DFT results

Mn2PS6 [P-31m, #162]
functional: r²SCAN+rVV10
root-mean-square displacement of Mn along one axis at 0 K: 0.041 Å
root-mean-square displacement of P along one axis at 0 K: 0.048 Å
root-mean-square displacement of S along one axis at 0 K: 0.048 Å

orthorhombic perovskite TbCoO3
functional: r²SCAN+U
root-mean-square displacement of Tb along one axis at 0 K: 0.030 Å
root-mean-square displacement of Co along one axis at 0 K: 0.032 Å
root-mean-square displacement of O along one axis at 0 K: 0.051 Å